Simulation summary

compound, space group, case, method, remark, result, measured
rhombohedral Ga3Al4Sb7, R3m, -, PET-MAD-S 1.6+D3(BJ) (machine-learned potential), -, C44 23.11 GPa; ν (Hill average) 0.280; HV (empirical estimate) 4.055 GPa; polycrystalline longitudinal sound velocity 4.273 km s⁻¹; polycrystalline transverse sound velocity 2.361 km s⁻¹; ΘD (elastic) 255.6 K, -
rhombohedral LiIrSe2, R-3m, +1.5% equibiaxial strain in (11-20), r2SCAN, -, computed minimum direct band gap 1.187 eV, -
rhombohedral LaAuCuGa, R3m, -, PBEsol, -, resistivity ρ at 300 K 59.5 μΩ·cm, -
tetragonal MgScZr, I4mm, -, PET-MAD-S 1.6 (machine-learned potential), without LO-TO splitting, top zone-centre optical mode 229 cm⁻¹, -
orthorhombic ordered Mg0.5Zn0.5O, Pmn21, "+1.6% equibiaxial strain in (001), other strain components zero", DD-r2SCANH, -, computed band gap 4.59 eV, "Mg0.5Zn0.5O (alloy): band gap 4.5 eV (film, metastable solid solution)"
Li2Tl2STe3, C2, -, MACE-MPA-0 (machine-learned potential), -, cell volume per atom 31.6 Å^3/atom, -
CdGa3, P4/mmm, -, r2SCAN, -, formation energy from the elements 0.14 eV/atom, -
Ba2AuSi, R3m, -, PBEsol, -, resistivity ρ at 300 K 80.1 μΩ·cm, -
hexagonal LiBaP, P-6m2, -, r2SCAN, -, maximum zone-centre phonon frequency ω_max of the modelled cell 371.0 cm⁻¹, -
trigonal MgCd2O3, P-3m1, -, PBEsol, without LO-TO splitting, top zone-centre optical mode 496 cm⁻¹, -
rhombohedral AgAlS2 (silver aluminum sulfide), R-3m, uniaxial [1-100] strain of -3.6%, HSE06, -, a-axis length 3.458 Å; lattice constant c 21.87 Å; density 4.286 g/cc; ⟨dNN⟩ 2.365 Å; distance from sulfur to the closest atom in its first coordination shell 2.364 Å; maximum first-shell bond length around sulfur 2.413 Å, "unstrained AgAlS2 (chalcopyrite, I-42d): density 3.94 g/cm³"
Na2YScSe2S2, P2/m, -, PBEsol, -, computed band gap 1.57 eV, -
orthorhombic YNi2GeSb, Fmm2, -, HSE06, -, computed band gap 0.00 eV, -
trigonal Ca3Se2Te, P-3m1, -, PET-OMAD-S (machine-learned potential), -, cell volume per atom 27.1 Å^3/atom, -
wurtzite cadmium sulfide, P63mc, "uniaxial strain ∥ [0001]: +2%, transverse dimensions constant", AM05, doubtful, total (electronic + ionic) dielectric constant 9.9, unstrained CdS (P63mc): static permittivity 9.53 (compressional-mode transducer orientation)
orthorhombic Al3As2Sb, Imm2, -, vdW-DF3-opt1, -, computed minimum direct band gap 1.128 eV, -